DFT results

When a sheet of LiBiCl4 is calculated with DFT (PBEsol), the average nearest-neighbor distance is 2.630 angstrom, the distance between the outermost atomic planes is 3.091 angstrom, the cell length a is 3.906 angstrom, the unit-cell parameter b is 6.647 angstrom and the mean distance between the lithium site and the 6 closest atoms is 2.618 angstrom.
When ZrHf<sub>2</sub>Cr<sub>3</sub>N<sub>6</sub> (Amm2) ([010]–[100] shear strain: +1.5%) is calculated with DFT (PBEsol), the average nearest-neighbor distance is 2.080 angstrom, the shortest Cr–neighbor distance in the first coordination shell is 1.972 angstrom and the distance from Cr to its farthest first-shell neighbor is 2.221 angstrom.
We ran DFT (PBE) on Sc2CoZn4Pb4 (Pmm2) (on the lattice of Y2CoZn4Pb4) and found that its average nearest-neighbor distance is 2.872 angstrom and its mean first-shell distance ⟨R⟩ for the Sc site is 3.249 angstrom.
When WMoS4 (P-6m2) (+5.4% shear strain between [1-100] and [0001]) is calculated with PBE+D3(BJ), the average nearest-neighbor distance is 2.401 angstrom, the shortest W–neighbor distance in the first coordination shell is 2.404 angstrom and the distance from W to its farthest first-shell neighbor is 2.410 angstrom.
When ZnCdSSe (P3m1) (cell parameters taken from MgZnSSe) is calculated with DFT-LDA, the average nearest-neighbor distance is 2.371 angstrom and the mean distance between the cadmium site and the 4 closest atoms is 2.500 angstrom.
When AgAl (P-6m2) (+2.4% biaxial strain in the (0001) plane, other dimensions held) is calculated with DFT (PBEsol), the average nearest-neighbor distance is 2.781 angstrom, the shortest Ag–neighbor distance in the first coordination shell is 2.781 angstrom and the distance from Ag to its farthest first-shell neighbor is 3.002 angstrom.
We ran DFT (PBEsol) on a sheet of MnFeI4 (remark: not the ground state) and found that its average nearest-neighbor distance is 2.800 angstrom, its distance between the outermost atomic planes is 3.260 angstrom, its cell length a is 3.985 angstrom, its unit-cell parameter b is 6.935 angstrom and its mean distance between the iodine site and the 3 closest atoms is 2.816 angstrom.
We ran DFT (PBEsol) on Cu<sub>2</sub>AlTi (P4mm) (cell parameters taken from TiCoCu<sub>2</sub>) and found that its average nearest-neighbor distance is 2.461 angstrom and its mean distance between the aluminum site and the 10 closest atoms is 2.562 angstrom.
When CuMn<sub>3</sub>As<sub>2</sub> (P4mm) (+3.6% uniaxial deformation along [110], cell otherwise fixed) is calculated with DFT (PBEsol), the average nearest-neighbor distance is 2.430 angstrom, the shortest As–neighbor distance in the first coordination shell is 2.422 angstrom and the distance from As to its farthest first-shell neighbor is 2.711 angstrom.
We ran DFT (PBEsol) on NiFeB (Fmmm) (+3% uniaxial deformation along [001], cell otherwise fixed) and found that its average nearest-neighbor distance is 2.123 angstrom, its shortest Fe–neighbor distance in the first coordination shell is 2.185 angstrom and its distance from Fe to its farthest first-shell neighbor is 2.718 angstrom.
We ran DFT (PBE) on B1 lead sulfide (+3.6% uniaxial deformation along [111], cell otherwise fixed) and found that its average nearest-neighbor distance is 3.040 angstrom, its shortest S–neighbor distance in the first coordination shell is 3.040 angstrom and its distance from S to its farthest first-shell neighbor is 3.040 angstrom.
We ran DFT (PBEsol) on Ga<sub>6</sub>SbAs<sub>5</sub> (P3m1) (+4.5% (11-20) biaxial strain, out-of-plane dimension fixed) and found that its average nearest-neighbor distance is 2.545 angstrom, its shortest Sb–neighbor distance in the first coordination shell is 2.628 angstrom and its distance from Sb to its farthest first-shell neighbor is 2.773 angstrom.
When a 2D sheet of tungsten ditelluride (-0.75% equibiaxial in-plane strain) is calculated with DFT (PBEsol), the average nearest-neighbor distance is 2.724 angstrom, the distance between the outermost atomic planes is 4.176 angstrom, the shortest W–neighbor distance in the first coordination shell is 2.690 angstrom and the distance from W to its farthest first-shell neighbor is 2.803 angstrom.
When ScGaO<sub>3</sub> (R32) (cell parameters taken from GaAlO<sub>3</sub>) is calculated with DFT (PBEsol), the average nearest-neighbor distance is 1.891 angstrom and the mean distance between the scandium site and the 6 closest atoms is 2.009 angstrom.
We ran DFT (PBE) on NiLa<sub>2</sub>S<sub>4</sub> (I4/mmm) (-3% uniaxial deformation along [001], cell otherwise fixed) and found that its average nearest-neighbor distance is 2.610 angstrom, its shortest Ni–neighbor distance in the first coordination shell is 2.349 angstrom and its distance from Ni to its farthest first-shell neighbor is 2.349 angstrom.
We ran DFT (PBEsol) on hcp iron (+1.5% (0001) biaxial strain, out-of-plane dimension fixed) and found that its average nearest-neighbor distance is 2.389 angstrom, its shortest Fe–neighbor distance in the first coordination shell is 2.389 angstrom and its distance from Fe to its farthest first-shell neighbor is 2.464 angstrom.
When lithium iron(III) pyrophosphate (P2<sub>1</sub>) (-3% uniaxial deformation along [001], cell otherwise fixed) is calculated with DFT (PBE) (remark: not the ground state), the average nearest-neighbor distance is 1.609 angstrom, the shortest P–neighbor distance in the first coordination shell is 1.517 angstrom and the distance from P to its farthest first-shell neighbor is 1.619 angstrom.
We ran DFT (PBE) on a 2D sheet of GeBiSbS<sub>4</sub> and found that its average nearest-neighbor distance is 2.555 angstrom, its distance between the outermost atomic planes is 9.777 angstrom, its cell length a is 3.938 angstrom, its unit-cell parameter b is 7.161 angstrom and its mean first-shell distance ⟨R⟩ for the S site is 2.849 angstrom.
When cubic cesium lead fluoride (Pm-3m) (+1% uniaxial deformation along [001], cell otherwise fixed) is calculated with DFT (PBEsol), the average nearest-neighbor distance is 2.606 angstrom, the shortest Pb–neighbor distance in the first coordination shell is 2.402 angstrom and the distance from Pb to its farthest first-shell neighbor is 2.426 angstrom.
When Co1 Ga5 Tb1 (P4/mmm, no. 123) (biaxially strained by +3.6% in the (100) plane, cell otherwise fixed) is calculated with DFT (PBE), the average nearest-neighbor distance is 2.672 angstrom, the shortest Co–neighbor distance in the first coordination shell is 2.496 angstrom and the distance from Co to its farthest first-shell neighbor is 2.559 angstrom.
We ran PBE+D3(BJ) on V<sub>2</sub>Hf<sub>3</sub>S<sub>10</sub> (P-3m1) (cell parameters taken from Hf<sub>3</sub>V<sub>2</sub>Se<sub>10</sub>) and found that its average nearest-neighbor distance is 2.505 angstrom and its mean distance between the sulfur site and the 3 closest atoms is 2.505 angstrom.
When La<sub>5</sub>Si<sub>3</sub> (I4/mcm) ([100]–[001] shear strain: +2.4%) is calculated with DFT (PBEsol), the average nearest-neighbor distance is 2.970 angstrom, the shortest La–neighbor distance in the first coordination shell is 3.069 angstrom and the distance from La to its farthest first-shell neighbor is 3.564 angstrom.
We ran DFT-LDA on a 2D sheet of Ce<sub>2</sub>TeI<sub>2</sub> (cell parameters taken from La<sub>2</sub>TeI<sub>2</sub>) and found that its average nearest-neighbor distance is 3.111 angstrom, its distance between the outermost atomic planes is 7.231 angstrom and its mean distance between the cerium site and the 6 closest atoms is 3.124 angstrom.
We ran DFT (PBE) on rhombohedral potassium niobate (+2% (0001) biaxial strain, out-of-plane dimension fixed) and found that its average nearest-neighbor distance is 2.056 angstrom, its shortest O–neighbor distance in the first coordination shell is 1.873 angstrom and its distance from O to its farthest first-shell neighbor is 1.873 angstrom.